Computed values

r2SCAN meta-GGA gives Zn2BeO3 (space group Cc) a formation energy per atom of -2.05 eV atom⁻¹.

r2SCAN meta-GGA predicts that In7Si2 (space group P2_1/m) has a formation energy per atom of 0.01 eV atom⁻¹.